GGA-PBEsol predicts that NbAlSr3O7 (space group No. 107) (under biaxial strain of -0.5% in the (001) plane) has an E_strain of 0.609 meV per atom and an average in-plane stress (tensile positive) of -1.398 GPa.
WC predicts that NaRbO (space group No. 129) (under 6 GPa) has a cell volume per atom of 18.3 Å^3/atom.